Sc₂VAlO₆ [R3, No. 146], nitrogen replacing oxygen (N_O) (site 2 of 2), 4.17% N substitution by r²SCAN+D3(BJ)-ATM => calculated gap between filled and empty levels 0.817 eV
PtNi₈ [I4/mmm, No. 139] by DFT-r2SCAN => density of states within about 0.2 eV of the Fermi level 1.240 states/eV per atom, spin polarisation near the Fermi level -77.07 %, largest spin moment on one atom 0.846 μB
Hf₁₅B₃CN₁₁ [Cm, No. 8] by rev-vdW-DF2 => density of states within about 0.4 eV of the Fermi level 0.236 states/eV per atom
MoZn₃ [Pm3̄m, No. 221] by DFT-PBEsol => density of states within about 0.4 eV of the Fermi level 0.314 states/eV per atom
AlBiO₄(100) surface [Cmmm, No. 65], t_film = 9.7 Å by DFT-r2SCAN => surface energy 1.75 J/m2
HfAgZn [P4/nmm, No. 129] by DFT-HSE06 => calculated band gap 0.00 eV
Pu₂Ni₂Sn(100) surface [P4/mbm, No. 127], t_film = 3.5 Å by PBEsol+SOC (remark: not the ground state) => magnetic moment 2.03 μB/atom
HfTiNi₂Si₂ [R3m, No. 160], neutral nickel vacancy (V_Ni) (next to 3 Hf, 4 Si and 1 Ti), 24-atom simulation cell by DFT-r2SCAN => calculated widest gap near the Fermi level 0.314 eV, calculated gap between filled and empty levels 0.314 eV
BaRu₂Ge₂(010) surface [Fddd, No. 70], t_film = 10.5 Å by DFT-HSE06 => density of states within about 0.2 eV of the Fermi level 0.377 states/eV per atom
La2Bi2O4TeSe [Pm] by DFT-HSE06 => volume 22.0 Å³/atom
Cr₂Fe₅(101) surface [I4/mmm, No. 139], t_film = 8.4 Å by MEAM (force field) => surface energy 2.48 J/m2
V₃Mo(001) surface [Cmcm, No. 63], t_film = 6.4 Å by DFT-r2SCAN => mean distance to the nearest neighbour 2.566 Å, distance between the film's outermost nuclei 4.301 Å, shortest distance between two atoms 2.554 Å
KMo2O2Cl7 [C2/c], Se substituting for Cl (site 4 of 4), 1 in 14 by DFT-HSE06 => calculated widest gap near the Fermi level 2.445 eV, calculated gap between filled and empty levels 2.445 eV, net spin moment of the cell 3 μB, largest spin moment on one atom 0.466 μB
Cs2CdGeTe4 [I-42m] by DFT-PBEsol => elastic constant C13 7.47 GPa, elastic constant C33 48.45 GPa, elastic constant C44 5.25 GPa, Poisson's ratio (Hill average) 0.311, longitudinal speed of sound in a polycrystal 2.235 km/s, transverse speed of sound in a polycrystal 1.172 km/s
Ga₂B₅P₆Sb [R3m, No. 160], neutral gallium on the boron site (Ga_B) (site 1 of 5), 42-atom simulation cell by DFT-r2SCAN => mean outward shift of the defect site's first shell of neighbours 0.244 Å, largest shift of a host atom 0.261 Å
TiV2WSi2 [Pm] by DFT (LDA) => density of states within about 0.4 eV of the Fermi level 0.735 states/eV per atom
CaSn2Bi2 [R-3m], (10-11) surface, 3.9 Å film by DFT-r2SCAN => density of states within about 0.2 eV of the Fermi level 0.588 states/eV per atom
FrRbMnF₆(110) surface [F4̄3m, No. 216], t_film = 9.4 Å by DFT-HSE06 => largest spin moment on one atom 2.659 μB
Rb₂ZrCl₄Br₂(101) surface [I4/m, No. 87], t_film = 17.9 Å by DFT-PBEsol => electron affinity 3.45 eV
TaSnPt2Se8 [Pm], sheet, 2 layers by r²SCAN+D3(BJ) => density of states within about 0.2 eV of the Fermi level 0.291 states/eV per atom
Ba₂As [Pnma, No. 62], germanium replacing arsenic (Ge_As), on 1 of 8 sublattice sites by OFR2 (remark: doubtful: it includes the strain energy of another functional's geometry) => substitution energy 1.11 eV
Ag₅Se [P6̄2m, No. 189] by DFT-PBEsol => formation energy 0.02 eV/atom
CsRbLiCdF₆ [F4̄3m, No. 216] by SevenNet-0 (machine-learned potential) (remark: doubtful: the cell and its end members may not have kept one structure) => energy of mixing from Rb2LiCdF6 and Cs2LiCdF6 in the Fm-3m structure 3.562 meV/atom
Ca2Pd6Sb [C2/m], (100) surface, 9.5 Å film by DFT-PBEsol => density of states within about 0.2 eV of the Fermi level 0.446 states/eV per atom
FeWO₄Cl [P4/nmm, No. 129], freestanding sheet, 1 layer thick by rVV10 (remark: not the ground state) => ionization potential 7.65 eV
RuCo5Cu2 [Immm] by SevenNet-l3i5 (machine-learned potential) => elastic Debye temperature 423.5 K
RhPt₂Zn(100) surface [I4/mmm, No. 139], t_film = 5.8 Å by DFT-PBEsol => density of states within about 0.2 eV of the Fermi level 0.955 states/eV per atom, largest spin moment on one atom 0.000 μB
Y₅Rh₂Pt [Fmmm, No. 69], neutral yttrium vacancy (V_Y) (4-fold site), 32-atom simulation cell by DFT-HSE06 => density of states within about 0.4 eV of the Fermi level 0.647 states/eV per atom
Sr3MgIn2, (110) film, about 9 Å thick, with Sn for the outermost In by WC => work function 2.51 eV
Yb₂CdS₄ [I4₁/amd, No. 141], indium replacing cadmium (In_Cd), on 1 of 4 sublattice sites by DFT-PBEsol => density of states within about 0.4 eV of the Fermi level 3.615 states/eV per atom
Y₂Co₃AlGe₄ [P4̄m2, No. 115], neutral yttrium vacancy (V_Y), 30-atom simulation cell by DFT-PBEsol => mean outward shift of the defect site's first shell of neighbours -0.014 Å, largest shift of a host atom 0.052 Å
SnGe₅Se₅Te [P3m1, No. 156], neutral tellurium vacancy (V_Te), 48-atom simulation cell by DFT-PBEsol => mean outward shift of the defect site's first shell of neighbours -0.233 Å, largest shift of a host atom 0.802 Å